Computed values

Y3WO7 (space group Cmcm) was studied in r2SCAN+U (remark: without LO-TO splitting), where its ω_max(Γ) equals 836 cm-1.